Simulation summary

* Mn3Co3Ga2N2 (Pmmm, #47), under biaxial strain of -3% in the (100) plane: DFT-PBEsol DOS within ~0.2 eV of E_F 0.781 states/eV per atom, degree of spin polarisation around E_F 1.67 %, largest atomic spin magnetic moment 1.012 μ_B, ΔE vs. the undeformed cell 32.01 meV atom⁻¹, mean biaxial stress (tension positive) -18.23 GPa
* CdBeF4 (Cmmm): mBJ calculated energy gap 7.08 eV